Computed values

[r2SCAN+D3(BJ)] Ca2CuO2Cl2 (CCOC) (No. 139), (100) face, 9.6 Å film (remark: doubtful): work function φ = 4.53 eV